formula, functional, remark, one-step activation enthalpy at 298 K relative to the separated reactants [kJ/mol], "Gibbs free energy of activation at 298 K and 1 bar (one step, relative to separated reactants) [kJ/mol]", "Gibbs free energy of activation at 500 K and 1 bar (one step, relative to separated reactants) [kJ/mol]", "Gibbs free energy of activation at 700 K and 1 bar (one step, relative to separated reactants) [kJ/mol]"
gas-phase reaction Zr(OiPr)4 + H2O → Zr(OH)(OiPr)3 + iPrOH, ωB97M-V//PBE0-D3(BJ), not checked against measurements; the saddle lies below the separated products; the reactants first form a complex; the barrier from the reactants' complex may be much higher, -14.9, 43, 83, 122